Formula	Case	Method	Remark	Transition level below conduction band (+1/-1) [eV]
F_O in low-density a-InGaZnO4 (5.24 g/cm³)	O site with Ga–O = 1.83 Å, Zn–O = 1.98 Å and In–O = 2.05 Å before defect formation	HISS	a learned potential made the glass; not checked against measurements; one site in one model; includes a lasting rearrangement of the glass	0.08